Computed values

SiTa₂V₃ (P6₃/mmc) by phonons alone in r²SCAN, at 300 K → 300 K mean free path of conduction electrons 2.0 nm
NSiTi₂ (P6₃/mmc) by phonons alone in PBEsol, at 300 K → 300 K mean free path of conduction electrons 11.5 nm